First-principles data

AgCrZrS4 [Cm] was studied in r2SCAN+SOC, where its anisotropy constant K equals 0.0041 MJ/m³ and its magnetocrystalline anisotropy (MCA) equals 0.0037 meV per magnetic atom.